Simulation summary

compound; space group; system; functional; defect formation energy [eV]
Sc2 Si4 W3; Pnma; neutral Sc monovacancy, Sc-rich; DFT (r2SCAN); 3.1